Simulation summary

* CaAu4ZnAl2 (R-3m): r2SCAN meta-GGA CIE 1976 lightness 87, CIELAB a* (+ red, − green) 2, CIE 1976 b* coordinate 4, C* 5
* Fe2Rb4S5 (P-1): r2SCAN+rVV10 highest spin moment in any atom-centred sphere 3.44 μ_B
* Al2ZnSe3S (P1): r2SCAN shifted to the HSE06 gap optical absorption edge at 1 μm⁻¹ (direct transitions only) 3.54 eV, theoretical onset–gap separation (E_onset − E_gap) 0.10 eV, optical absorption edge at 10 μm⁻¹ (direct transitions only) 4.37 eV, absorption coefficient at 589 nm from direct transitions 0.00 per μm, ideal PCE at 0.5 μm absorber thickness (direct transitions only) 1.1 %
* In3Cu2Sr3 (C2/m): r2SCAN meta-GGA real part ε1 of the complex permittivity for 633 nm light -7.1, absorptive part ε2 of the complex permittivity for 633 nm light 12